First-principles data

At the GGA-PBEsol level, K2GeF6 (P-3m1) (+1.5% uniaxial strain along [0001]) shows a static dielectric constant ε0 of 8.

According to PBE0+D3(BJ)-ATM, ZnCdGaSc3O8 (R3m) (with the lattice vectors of ZnCdGaAl3O8) has a calculated electronic band gap of 6.1 eV.